At the DFT-PBEsol level, Mo4W5 (C2/m, #12) (biaxially strained by -2% in the (001) plane) shows a calculated band gap of 0.00 eV.